Calculated properties

Crystal; Space group; Case; Functional; Result
cubic AgTe3 (221); #229; -; r2SCAN; surface energy 0.23 J m⁻²
La2Rh2Zn; C2/c; -; r²SCAN+rVV10; calculated band-gap energy 0.00 eV
orthorhombic TiSnO4; #65; -; r²SCAN+rVV10; "electron effective mass for density of states calculations 0.76 m0; valence-band DOS effective mass 1.66 m0; smallest vertical gap to the next band up among states near the conduction band edge 1.02 eV; m*e along the lightest axis 0.68 m0; largest principal value of the conduction-band effective mass tensor 0.95 m0; energy separation between the CBM and the opposite-spin conduction band edge 0.00 eV"
tetragonal Ac5GeTe4; #87; wavelength: 555, thickness: 200; PBEsol; "b* value -5; chroma C* 5; solar absorptivity of a planar surface 61 %; visible light transmittance of a film 200 nm thick 1 %; energy width of the hyperbolic regime 0.00 eV; absolute reflectance anisotropy between polarizations at 555 nm 1 points"